First-principles data

Formula  Symmetry  System  Theory  Density of states N(E) averaged over approximately EF ± 0.2 eV [states/eV per atom]  ⟨vF⟩ [10⁵ m/s]  E_strain [meV per atom]  Axial stress under uniaxial loading (tensile positive) [GPa]
D022 VNi3  I4/mmm  +0.8% uniaxial strain along [001]  HSE06  0.358  4.557  0.469  1.814